Computed values

compound, space group, functional, result
Cs2Ni3VF12, R-3m, r²SCAN+U, mean atoms-in-molecules (AIM) basin volume for Cs 37.4 Å^3; mean atoms-in-molecules (AIM) basin volume for Ni 8.7 Å^3; mean atoms-in-molecules (AIM) basin volume for V 6.4 Å^3; mean atoms-in-molecules (AIM) basin volume for F 14.1 Å^3
Ba2Ag6Zn3, P-62m, r2SCAN meta-GGA, mean atoms-in-molecules (AIM) basin volume for Ba 27.3 Å^3; mean atoms-in-molecules (AIM) basin volume for Ag 23.8 Å^3; mean atoms-in-molecules (AIM) basin volume for Zn 19.6 Å^3
BaAg2S2, I41/amd, r²SCAN+rVV10, mean atoms-in-molecules (AIM) basin volume for Ag 24.6 Å^3; mean atoms-in-molecules (AIM) basin volume for Ba 26.0 Å^3; mean atoms-in-molecules (AIM) basin volume for S 27.7 Å^3
Zr2Cr4Fe3C3, "C2/c, monoclinic", r2SCAN meta-GGA, mean atoms-in-molecules (AIM) basin volume for Zr 12.9 Å^3; mean atoms-in-molecules (AIM) basin volume for Cr 10.1 Å^3; mean atoms-in-molecules (AIM) basin volume for Fe 15.3 Å^3; mean atoms-in-molecules (AIM) basin volume for C 10.3 Å^3